DFT results

| formula | case | theory | remark | isotropic hyperfine coupling constant of ¹⁷⁷Hf [MHz] | dipolar ¹⁷⁷Hf hyperfine coupling constant T (A∥ = a_iso + 2T) [MHz] |
|---|---|---|---|---|---|
| baddeleyite-type HfO2 | W_Hf-S_O pair, charge 0, spin 1, on the O site with 3 Hf at a mean 2.08 Å, about C1 symmetry, nucleus: Hf with 6 O at 2.03 to 2.34 Å and 1 S at 2.39 Å, 4.4 Å from the atom with the most spin | HSE06 | hardly checked against measurements for such a metal; the isotropic part lacks core polarization | 11.2 | 0.79 |